Simulation summary

compound	case	method	remark	lg(r_net / s⁻¹) per site, competing pathways excluded, T = 150 °C	lg(r_net / s⁻¹) per site, competing pathways excluded, T = 250 °C	lg(r_net / s⁻¹) per site, competing pathways excluded, T = 350 °C
amorphous SiO2 surface bearing 4.1 OH groups per nm²	reaction O-H* + RuO4 → O-RuO3(OH)* at a full inhibitor layer of 1,2,4-triazole (bound by triazole + OH* → C2H2N3* + H2O; 3.4 per nm²), 1.45 nm² supercell, gas pressure 10 Pa	transition-state theory on rev-vdW-DF2//r2SCAN+rVV10	not checked against measurements; an unconfirmed saddle; one patch of a glass that a learned potential made; the product can fall back, so it assumes a further step that takes 1 s; the slab has a lower form; with estimated vibrations	-29.5	-26.2	-23.9
bare W(110) slab	reaction HfCp(NMe2)3 → Hf(C5H5)(NMe2)2* + NMe2* (HfCp(NMe2)3 = (cyclopentadienyl)tris(dimethylamido)hafnium) at a full inhibitor layer of octylphosphonic acid (bound by OctPO3H2 → PC8H18O3* + ½ H2; 5.4 per nm²), less one molecule per cell,, 1.48 nm² supercell, gas pressure 10 Pa	transition-state theory on rev-vdW-DF2//r2SCAN+rVV10	not checked against measurements; a surface atom is drawn up, over an unknown barrier; from a constrained structure, not a true saddle; the final products' energy is unknown; the inhibitors move aside, over an unknown barrier; the reference layer relaxed to a lower form; with estimated vibrations	-113.2	-93.0	-79.2